Computed values

| formula | case | functional | instantaneous restoring force experienced by the GeF moiety at time 176.94 fs [eV/Å] | instantaneous restoring force experienced by the GeF moiety at time 225.97 fs [eV/Å] |
|---|---|---|---|---|
| initially bare Ge(100), with buckled dimers (p(2×2)), then modified (added F: 1.6 per nm²) | recoil ejection of GeF from the surface, kick along the outward normal to the group GeF as a whole, which has 3 Ge-Ge bonds to the surface and whose Ge lies 1.68 Å below the highest atom, 1.28 nm² cell at 0 K, one trajectory after a recoil of 5.713 eV | r2SCAN molecular dynamics | 0.51 | 0.24 |